Simulation summary

crystal & space group & case & functional & remark & result \\
\hline
(100)-oriented LiMgAs surface & P4/nmm, No. 129 & thickness t = 11.8 Å & PET-MAD-S 1.6 (machine-learned potential) & - & E$_{surf}$ 0.85 J/m^2 \\
Bi$_{3}$SbSe$_{3}$Te$_{3}$ & Cm, No. 8 & - & PET-OMAD-S (machine-learned potential) & - & E$_{form}$ -0.27 eV per atom \\
rutile WO2 & P42/mnm & - & BLYP & - & electronic density of states near the Fermi level (within about 0.2 eV) 0.252 states/eV per atom \\
(001)-oriented LiFeO$_{2}$ surface & I4$_{1}$/amd, No. 141 & thickness t = 4.1 Å & rigid-ion Morse (force field) & - & E$_{surf}$ 2.18 J/m^2 \\
Cs$_{2}$Na$_{2}$TeS & P4mm, No. 99 & As atom occupying a S lattice site, site fraction 1/4 & PBE+D3 & - & net spin magnetisation per cell 1 μB; maximum spin magnetic moment on a single atom 0.693 μB \\
(110)-oriented L10 NiZn surface & P4/mmm, No. 123 & thickness t = 9.6 Å & PBE & - & E$_{surf}$ 1.59 J/m^2 \\
K$_{9}$Te$_{3}$H$_{2}$F & P$\bar{3}$m1, No. 164 & - & PBE & - & calculated band gap E$_{g}$ 3.08 eV \\
(0001)-oriented beta-Ge$_{3}$N$_{4}$ surface & P6$_{3}$/m, No. 176 & thickness t = 7.8 Å & PBEsol & doubtful: it includes the strain energy of another functional's geometry & E$_{surf}$ 2.16 J/m^2 \\